Simulation summary

According to r2SCAN, Li2BaSiO4 [P63cm] has an isochoric specific heat capacity (298 K) of 0.579 J/g·K.

At the r2SCAN level, CuSCN [P63mc, no. 186] shows an isochoric specific heat capacity (298 K) of 0.636 J/g·K.

At the r2SCAN level, Gd2Pd2O5 [P42/m] shows an isochoric specific heat capacity (298 K) of 0.297 J/g·K.

At the r2SCAN+U level, CoGeF6 [R-3, no. 148] shows an isochoric specific heat capacity (298 K) of 0.651 J/g·K.

At the r2SCAN+U level, SrMgCo(PO4)2 [P-1, no. 2] shows an isochoric specific heat capacity (298 K) of 0.608 J/g·K.

According to r2SCAN, cubic Na2S has an isochoric specific heat capacity (298 K) of 0.900 J/g·K.

At the r2SCAN level, Sr3Ga3Ge2TaO14 [P321, no. 150] shows an isochoric specific heat capacity (298 K) of 0.425 J/g·K.

According to r2SCAN, TlIn3S5 [C2/m, no. 12] has an isochoric specific heat capacity (298 K) of 0.295 J/g·K.

At the r2SCAN+rVV10 level, Ba2Ca2BiSbO [I4mm] shows an isochoric specific heat capacity (298 K) of 0.238 J/g·K.

At the r2SCAN level, LiYb2Cl5 [C2/c] shows an isochoric specific heat capacity (298 K) of 0.357 J/g·K.

According to r2SCAN+rVV10, Ca3SnSe4 [P4/mmm, no. 123] has an isochoric specific heat capacity (298 K) of 0.346 J/g·K.

According to r2SCAN+U, ScGa2MoO6 [C2/c, no. 15] has an isochoric specific heat capacity (298 K) of 0.492 J/g·K.